Calculations on Rh_i in amorphous AlN (charge -1, Fermi level at mid-gap, mean over cells' lowest sites) with HSE06 on r²SCAN geometries (remark: not checked against measurements; a learned potential made the glass) yield a solution energy (against a free Rh atom) of -3.05 eV.
Calculations on Cd on Nb's site in NbN [P-6m2] (rich limits set by the pure elements or spontaneous vacancies, ignoring other compounds) with RPBE on r²SCAN geometries (remark: not checked against measurements; a structure wasn't relaxed in its final electronic state) yield a solution energy (Nb-rich, Cd from bulk Cd) of 5.07 eV and a solution energy (N-rich, Cd from bulk Cd) of 3.16 eV.
Calculations on interstitial N in NbAl3 [I4/mmm] (most stable site, N next to 5 Al and 1 Nb, N taken from NH3 with release of H2) with PBEsol on rescaled r²SCAN geometries (remark: not checked against measurements) yield a solution energy (without zero-point energy) of 1.72 eV and a solution energy (with zero-point energy from r2SCAN) of 1.30 eV.
Calculations on an Os substitutional on B in ZrB2 (zirconium diboride) [P6/mmm, no. 191] (rich limits set by the pure elements or spontaneous vacancies, ignoring other compounds) with PBEsol on r²SCAN geometries (remark: not checked against measurements; may not be converged with the cell's size) yield a solution energy (Zr-rich, Os from bulk Os) of 5.06 eV and a solution energy (B-rich, Os from bulk Os) of 6.68 eV.
Calculations on Zn_i in amorphous Ti47N33O20 (relaxed from the largest voids, mean over sites) with RPBE on r²SCAN geometries (remark: not checked against measurements; a learned potential made the glass; the glass settled further at some sites) yield a solution energy (against bulk Zn) of 1.57 eV.
With r²SCAN on r²SCAN+rVV10 geometries, we obtain for one NO molecule in a-As2Se3 (at one cell's lowest site, centred 2.8 Å from the nearest atom of the undisturbed glass, closest contact N to Se 2.75 Å) (remark: not checked against measurements; a learned potential made the glass; the search can miss sites where the gas takes an electron or reacts) a solution energy (from the free gas, negative if bound) of -0.10 eV.
Calculations on an In substitutional on N in ZrN (zirconium nitride) [Fm-3m, no. 225] (rich limits set by the pure elements or spontaneous vacancies, ignoring other compounds) with DFT (r2SCAN) (remark: not checked against measurements) yield a solution energy (Zr-rich, In from bulk In) of 6.98 eV and a solution energy (N-rich, In from bulk In) of 9.19 eV.
With RPBE on rescaled r²SCAN geometries, we obtain for P bound to a monovacancy in Pt (platinum) [Fm-3m, no. 225] (P next to 8 Pt, including the vacancy's formation, P taken from P2 gas) (remark: not checked against measurements; run without spin, though r2SCAN would give the crystal moments) a solution energy (without zero-point energy) of -0.70 eV and a solution energy (with zero-point energy from r2SCAN) of -0.69 eV.
With RPBE on r²SCAN geometries, we obtain for a Cr interstitial in MoSi2 (molybdenum disilicide) [I4/mmm, no. 139] (remark: not checked against measurements; may not be converged with the cell's size) a solution energy (against bulk Cr) of 5.53 eV.
Calculations on a Co substitutional on C in HfC (hafnium carbide) [Fm-3m, no. 225] (rich limits set by the pure elements or spontaneous vacancies, ignoring other compounds) with optB86b-vdW on r²SCAN geometries (remark: not checked against measurements) yield a solution energy (Hf-rich, Co from bulk Co) of 3.38 eV and a solution energy (C-rich, Co from bulk Co) of 4.80 eV.
Calculations on a Nb substitutional on Rh in RhAl (rhodium aluminide) [Pm-3m, no. 221] (rich limits set by the pure elements or spontaneous vacancies, ignoring other compounds) with optB86b-vdW on r²SCAN geometries (remark: not checked against measurements) yield a solution energy (Rh-rich, Nb from bulk Nb) of 2.70 eV and a solution energy (Al-rich, Nb from bulk Nb) of 0.97 eV.
Calculations on a vanadium interstitial in Ti2N (dititanium nitride) [P4_2/mnm, no. 136] with DFT (r2SCAN) (remark: not checked against measurements) yield a solution energy (against bulk V) of 4.73 eV.
With DFT (r2SCAN), we obtain for an Os substitutional on Al in Al3 Ru2 [I4/mmm, no. 139] (the lowest of the inequivalent sites) (remark: not checked against measurements) a solution energy (against bulk Os and bulk Al) of 2.46 eV.
With optB86b-vdW on r²SCAN geometries, we obtain for a Sn substitutional on Pd in Pd2Si (palladium silicide) [P-62m, no. 189] (the lowest of the inequivalent sites, rich limits set by the pure elements or spontaneous vacancies, ignoring other compounds) (remark: not checked against measurements) a solution energy (Pd-rich, Sn from bulk Sn) of 1.49 eV and a solution energy (Si-rich, Sn from bulk Sn) of 0.48 eV.
With HSE06 on r²SCAN geometries, we obtain for an extra Rh atom in hydrogenated amorphous carbon (a-C:H) with 36% H (charge -1, Fermi level at mid-gap, mean over cells' lowest sites) (remark: not checked against measurements; the glass is a bond-switching model; the glass settled further in some cells) a solution energy (against a free Rh atom) of -2.40 eV.
Calculations on Ir_i in amorphous InGaZnO4 (charge +3, Fermi level at mid-gap, mean over cells' lowest sites) with DFT (r2SCAN) (remark: not checked against measurements; a learned potential made the glass; charge or spin leaves the guest in some cells) yield a solution energy (against bulk Ir) of 0.42 eV and a solution energy (against a free Ir atom) of -6.68 eV.
With optB86b-vdW on r²SCAN geometries, we obtain for a Pt substitutional on W in WC (tungsten carbide) [P-6m2, no. 187] (remark: not checked against measurements) a solution energy (against bulk Pt and bulk W) of 3.32 eV.
Calculations on a Pt substitutional on N in Mo2N (dimolybdenum nitride) [I4_1/amd, no. 141] with DFT (r2SCAN) (remark: not checked against measurements; the host's order may not be its lowest; the perfect host can distort, which makes this less sure; the ideal crystal is unstable in this method) yield a solution energy (against bulk Pt and N2) of 5.85 eV.
Calculations on one additional Ir atom in an amorphous borosilicate network with four B atoms per 15 Si atoms (charge -1, Fermi level at mid-gap, mean over cells' lowest sites) with HSE06 on r²SCAN geometries (remark: not checked against measurements; the glass is a bond-switching model) yield a solution energy (against a free Ir atom) of -0.21 eV.
With RPBE on r²SCAN geometries, we obtain for Re_i in amorphous Ta50Si20N30 (relaxed from the largest voids, mean over sites) (remark: not checked against measurements; a learned potential made the glass; an estimate, as the glass settled further at some sites) a solution energy (against bulk Re) of 0.92 eV.
Calculations on Ta on Rh's site in RhSi [Pnma] with PBEsol on r²SCAN geometries (remark: not checked against measurements; may not be converged with the cell's size) yield a solution energy (against bulk Ta and bulk Rh) of 2.07 eV.
With PBEsol on r²SCAN geometries, we obtain for a Cd substitutional in Re (rhenium) [P6_3/mmc, no. 194] (remark: not checked against measurements) a solution energy (against bulk Cd) of 1.99 eV.
With HSE06 on r²SCAN geometries, we obtain for one additional Ni atom in an amorphous borosilicate network with four B atoms per 15 Si atoms (charge +2, Fermi level at mid-gap, mean over cells' lowest sites) (remark: not checked against measurements; the glass is a bond-switching model) a solution energy (against a free Ni atom) of -0.35 eV.
Calculations on N bound to a monovacancy in Au (gold) [Fm-3m, no. 225] (N next to 3 Au, including the vacancy's formation, N taken from NH3 with release of H2) with PBEsol on rescaled r²SCAN geometries (remark: not checked against measurements) yield a solution energy (without zero-point energy) of 5.24 eV and a solution energy (with zero-point energy from r2SCAN) of 4.81 eV.